In the lab, Dy3Ga5O12 (Ia-3d) shows a static permittivity of 12.15 (ceramic, at 14.6 GHz). Calculations on Dy3Ga5O12 [Ia-3d] with DFT-LDA yield a total (electronic + ionic) dielectric constant of 12.6.